Computed values

Sc6In2O (space group Fm-3m), Si substituting for In, 1 in 8 | HSE06 hybrid DFT | D(E) averaged from about 0.4 eV below to about 0.4 eV above E_F: 0.812 states/eV per atom
Zn2VO4 (100) surface (space group C2/m, no. 12), 15.2 Å film | DFT (PBEsol) | D(E) averaged from about 0.2 eV below to about 0.2 eV above E_F: 0.373 states/eV per atom | spin polarization near E_F: 100 % | maximum atom-resolved spin moment: 0.887 Bohr magnetons
FeCoSi (10-10) surface (space group P-62m, no. 189), 5.1 Å film | r2SCAN meta-GGA (remark: doubtful) | surface formation energy: 2.5 J/m²
La2Al4SnSi3 (space group Amm2, no. 38) | DFT (PBEsol) | bulk modulus K: 77 GPa
MgYbGa4 (space group P-6m2), (11-20) surface, 10.9 Å film | r2SCAN+SOC (remark: doubtful: it includes the strain energy of another functional's geometry) | surface formation energy: 1.0 J/m²
MgLaRhSi2 (space group I-4m2, no. 119), substitutional Sb on the Si site (SbSi), 1 in 10 | r2SCAN meta-GGA | D(E) averaged from about 0.4 eV below to about 0.4 eV above E_F: 0.410 states/eV per atom
ScPdAuAg (space group I-4m2, no. 119), neutral H in an interstitial position (H_i), 32-atom cell, from the pure elements | optB88-vdW (remark: doubtful: it includes the strain energy of another functional's geometry) | E_f: 0.3 eV
Y6In2C (space group Fm-3m, no. 225) | r2SCAN+D3(BJ)-ATM+SOC | D(E) averaged from about 0.2 eV below to about 0.2 eV above E_F: 0.749 states/eV per atom
Ti3Bi (space group C2/c, no. 15), substitutional Hf on the Ti site (HfTi) (10-fold site), 1 in 24 | r2SCAN meta-GGA | unit-cell edge length a: 12.01 angstrom | unit-cell parameter b: 10.76 angstrom | unit-cell parameter c: 5.338 angstrom | mean dopant-site bond length (CN = 10): 2.784 angstrom | change in cell volume per atom: 0.714 %
α-GaBr2 | HSEsol | theoretical lowest direct band-gap energy E_dir: 3.956 eV
Ga6P4AsSb (space group Pm, no. 6), neutral P vacancy (VP) (site 2 of 4), 24-atom cell | HSE06 hybrid DFT | theoretical highest occupied to lowest unoccupied eigenvalue gap: 0.000 eV
Zr2Ti3NbN6 (space group Pmm2), neutral Zr vacancy (site 2 of 2), 48-atom cell | HSE06 hybrid DFT | D(E) averaged from about 0.4 eV below to about 0.4 eV above E_F: 0.312 states/eV per atom